DFT results

crystal, symmetry, system, theory, "d_min(Ge–Se), q = +2 [Å]", off-centre displacement of the Ge atom at charge +2 [Å], "d_min(Ge–Se), q = +1 [Å]", off-centre displacement of the Ge atom at charge +1 [Å], "d_min(Ge–Se), q = 0 [Å]", off-centre displacement of the Ge atom at charge 0 [Å]
Zn7MgSe8, "F-43m, No. 216", "Ge_Zn, an ordered alloy, on the 4b site with 4 Se neighbours at a mean 2.47 Å", DD-RSH-CAM, 2.38, 0.00, 2.52, 0.03, 2.62, 0.16